Computed values

DFT (r2SCAN) predicts that cubic uranyl sulfate [I-43d] has a net magnetic moment μ of 0.00 Bohr magnetons per atom.
DFT (r2SCAN) gives trigonal NaLi2Bi3 [P-3m1] a net magnetic moment μ of 0.00 Bohr magnetons per atom.
r2SCAN+rVV10 gives K2Cu3S3 [P-62m] a net magnetic moment μ of 0.00 Bohr magnetons per atom.
DFT (r2SCAN) predicts that monoclinic Zn2BrF3 [P21] has a net magnetic moment μ of 0.00 Bohr magnetons per atom.
r2SCAN+rVV10 predicts that orthorhombic TlIF4 [Immm] has a net magnetic moment μ of 0.00 Bohr magnetons per atom.
DFT (r2SCAN) predicts that rhombohedral Sr2TaSbO6 [R-3] has a net magnetic moment μ of 0.00 Bohr magnetons per atom.
DFT (r2SCAN) predicts that Pd6Be [I222] has a net magnetic moment μ of 0.00 Bohr magnetons per atom.
r2SCAN+U gives Li4WO5 [Cc] a net magnetic moment μ of 0.00 Bohr magnetons per atom.
r2SCAN+rVV10 predicts that monoclinic CsLiHf2S5 [Cm] has a net magnetic moment μ of 0.00 Bohr magnetons per atom.
r2SCAN+rVV10 gives monoclinic Cs2S2O5 [P21/m] a net magnetic moment μ of 0.00 Bohr magnetons per atom.
DFT (r2SCAN) predicts that trigonal LiZrTe2 [P-3m1] has a net magnetic moment μ of 0.00 Bohr magnetons per atom.
DFT (r2SCAN) predicts that trigonal Ta2WCN2 [P3m1] has a net magnetic moment μ of 0.00 Bohr magnetons per atom.
DFT (r2SCAN) predicts that monoclinic Be(N3)Br [P21/c] has a net magnetic moment μ of 0.00 Bohr magnetons per atom.
r2SCAN+rVV10 gives LiSr2AgAs2 [P-6m2] a net magnetic moment μ of 0.00 Bohr magnetons per atom.
r2SCAN+rVV10 gives orthorhombic Cs2AuF [Pmmm] a net magnetic moment μ of 0.00 Bohr magnetons per atom.
r2SCAN+rVV10 gives tetragonal HgI4 [P-4m2] a net magnetic moment μ of 0.00 Bohr magnetons per atom.